Task: estimate the GGA-PBE result for face-centered cubic molybdenum (remark: doubtful: it includes the strain energy of another functional's geometry).
Answer: energy relative to the bcc structure 430.2 meV/atom